First-principles data

With HSE06 on r²SCAN geometries, we obtain for an In atom (bonded to 6 O at 2.10 to 2.32 Å) in amorphous In-Zn mixed oxide with a molar In-to-Zn ratio of 1:1 (defect-free, quenched sample 5) (remark: such values missed their lab check, which had only other elements; a learned potential made the glass) a C_Q (e²qQ/h) of ¹¹⁵In of 177 MHz. Calculations on an In atom (bonded to 5 O at 2.09 to 2.24 Å) in amorphous In-Zn oxide (In:Zn = 1:3) (defect-free, quenched sample 7) with r2SCAN (remark: such values missed their lab check, which had only other elements; a learned potential made the glass) yield a C_Q (e²qQ/h) of ¹¹⁵In of 351 MHz and a quadrupole asymmetry parameter η of 0.24. Calculations on an In atom (bonded to 6 O; 3.97 Å from the defect) at an O vacancy holding one H (charge -1; as H on metal; the missing O was bonded to 1 In, 1 Ga and 2 Zn; nearest metals Ga at 1.7 Å, Zn at 1.9 Å, In at 2.1 Å, Zn at 2.2 Å and Zn at 3.4 Å) in InGaZnO₄ quenched into the amorphous state at 270 K ps⁻¹ with r2SCAN (remark: such values missed their lab check, which had only other elements; a learned potential made the glass; metals trap two of the electrons, and in HSE06 such forms are almost never as stable as charge +1) yield a C_Q (e²qQ/h) of ¹¹⁵In of -219 MHz and a quadrupole asymmetry parameter η of 0.82. With HSE06 on r²SCAN geometries, we obtain for an In atom (bonded to 6 O; 3.99 Å from the defect) at an O vacancy holding one H (charge -1; as H on metal; the missing O was bonded to 3 In and 1 Zn; nearest metals In at 2.2 Å, In at 2.2 Å, Zn at 2.3 Å, In at 2.3 Å and In at 3.1 Å) in amorphous In-Zn mixed oxide with a molar In-to-Zn ratio of 1:2 (remark: such values missed their lab check, which had only other elements; a learned potential made the glass; it may ionize in a larger cell; metals trap two of the electrons, and in HSE06 such forms are almost never as stable as charge +1) a C_Q (e²qQ/h) of ¹¹⁵In of -179 MHz. With HSE06 on r²SCAN geometries, we obtain for an In atom (bonded to 6 O at 2.12 to 2.33 Å) in amorphous mixed oxide of indium, gallium and zinc in the atomic proportions 2:1:3 (defect-free, quenched sample 7) (remark: such values missed their lab check, which had only other elements; a learned potential made the glass) a C_Q (e²qQ/h) of ¹¹⁵In of -204 MHz. Calculations on an In atom (with a share of the trapped electrons; neighbours O at 2.12, 2.16, 2.24 and 2.29 Å; nearest metal In at 3.07 Å; 1.69 Å from the defect) at an O vacancy (charge 0; the missing O was bonded to 4 In; nearest metals In at 1.7 Å, In at 1.9 Å, In at 2.3 Å, In at 2.4 Å and Ga at 3.5 Å) in amorphous In-Ga mixed oxide with a molar In-to-Ga ratio of 2:1 with r2SCAN (remark: such values missed their lab check, which had only other elements; a learned potential made the glass; it may ionize in a larger cell) yield a C_Q (e²qQ/h) of ¹¹⁵In of 168 MHz and a quadrupole asymmetry parameter η of 0.78. Calculations on an In atom (bonded to 6 O at 2.12 to 2.28 Å) in amorphous In-Zn mixed oxide with a molar In-to-Zn ratio of 2:1 (defect-free, quenched sample 4) with HSE06 on r²SCAN geometries (remark: such values missed their lab check, which had only other elements; a learned potential made the glass) yield a C_Q (e²qQ/h) of ¹¹⁵In of 142 MHz. With LAK on r²SCAN geometries, we obtain for an In atom (bonded to 5 O; 2.49 Å from the defect) at interstitial H (charge -1; as a hydroxyl; nearest metals Ga at 2.3 Å, In at 2.5 Å, Ga at 2.5 Å, In at 2.6 Å and In at 2.9 Å) in amorphous mixed oxide of indium, gallium and zinc in the atomic proportions 3:2:1 (remark: such values missed their lab check, which had only other elements; a learned potential made the glass; metals trap two of the electrons, and in HSE06 such forms are almost never as stable as charge +1; includes a lasting rearrangement of the glass) a C_Q (e²qQ/h) of ¹¹⁵In of 195 MHz. With LAK on r²SCAN geometries, we obtain for an In atom (bonded to 6 O; to 5 O without the defect; 3.56 Å from the defect) at an O vacancy with one H 2.1 Å away (charge -1; as H on metal; the missing O was bonded to 1 In and 2 Ga; the metals nearest to the vacant site are Ga at 1.6 Å, Ga at 1.6 Å, In at 2.3 Å, Ga at 3.5 Å and Ga at 3.8 Å) in amorphous mixed oxide of indium, gallium and zinc in the atomic proportions 2:3:1 (remark: such values missed their lab check, which had only other elements; a learned potential made the glass; metals trap two of the electrons, and in HSE06 such forms are almost never as stable as charge +1) a C_Q (e²qQ/h) of ¹¹⁵In of -323 MHz. Calculations on an In atom (bonded to 5 O and 1 H; to 5 O without the defect; 1.82 Å from the defect) at an O vacancy holding one H (charge -1; as H on metal; the missing O was bonded to 3 In; nearest metals In at 1.8 Å, In at 2.1 Å, In at 2.4 Å, In at 3.4 Å and In at 3.6 Å) in amorphous In-Zn mixed oxide with a molar In-to-Zn ratio of 5:1 with r2SCAN (remark: such values missed their lab check, which had only other elements; a learned potential made the glass; it may ionize in a larger cell; metals trap two of the electrons, and in HSE06 such forms are almost never as stable as charge +1) yield a C_Q (e²qQ/h) of ¹¹⁵In of -125 MHz and a quadrupole asymmetry parameter η of 0.84. With HSE06 on r²SCAN geometries, we obtain for an In atom (bonded to 5 O at 2.08 to 2.37 Å) in amorphous In-Ga-Zn oxide (In:Ga:Zn = 10:1:1) (defect-free, quenched sample 7) (remark: such values missed their lab check, which had only other elements; a learned potential made the glass) a C_Q (e²qQ/h) of ¹¹⁵In of 231 MHz. With r2SCAN, we obtain for an In atom (bonded to 5 O at 2.09 to 2.23 Å) in amorphous In-Ga oxide (In:Ga = 3:1) (defect-free, quenched sample 5) (remark: such values missed their lab check, which had only other elements; a learned potential made the glass) a C_Q (e²qQ/h) of ¹¹⁵In of 121 MHz and a quadrupole asymmetry parameter η of 0.34. With HSE06 on r²SCAN geometries, we obtain for an In atom (bonded to 5 O; 3.59 Å from the defect) at interstitial H (charge -1; as a hydroxyl; nearest metals In at 2.6 Å, Ga at 2.7 Å, In at 2.8 Å, Ga at 2.8 Å and In at 2.8 Å) in amorphous mixed oxide of indium, gallium and zinc in the atomic proportions 2:2:1 (remark: such values missed their lab check, which had only other elements; a learned potential made the glass; metals trap two of the electrons, and in HSE06 such forms are almost never as stable as charge +1; includes a lasting rearrangement of the glass) a C_Q (e²qQ/h) of ¹¹⁵In of 300 MHz. Calculations on an In atom (bonded to 5 O; 2.64 Å from the defect) at interstitial H (charge +1; as a hydroxyl; nearest metals Ga at 2.4 Å, In at 2.6 Å, In at 2.7 Å, Zn at 2.8 Å and In at 3.0 Å) in amorphous mixed oxide of indium, gallium and zinc in the atomic proportions 3:1:1 with LAK on r²SCAN geometries (remark: such values missed their lab check, which had only other elements; a learned potential made the glass) yield a C_Q (e²qQ/h) of ¹¹⁵In of 271 MHz. With r2SCAN, we obtain for an In atom (bonded to 6 O; to 5 O without the defect; 2.85 Å from the defect) at an O vacancy (charge +2; the missing O was bonded to 3 In and 1 Ga; nearest metals In at 2.3 Å, In at 2.3 Å, Ga at 2.5 Å, In at 2.9 Å and Ga at 3.6 Å) in amorphous In-Ga mixed oxide with a molar In-to-Ga ratio of 1:2 (remark: such values missed their lab check, which had only other elements; a learned potential made the glass; includes a lasting rearrangement of the glass) a C_Q (e²qQ/h) of ¹¹⁵In of 226 MHz and a quadrupole asymmetry parameter η of 0.41. Calculations on an In atom (bonded to 4 O at 2.05 to 2.11 Å) in amorphous mixed oxide of indium, gallium and zinc in the atomic proportions 4:1:1 (defect-free, quenched sample 7) with r2SCAN (remark: such values missed their lab check, which had only other elements; a learned potential made the glass) yield a C_Q (e²qQ/h) of ¹¹⁵In of -217 MHz and a quadrupole asymmetry parameter η of 0.35.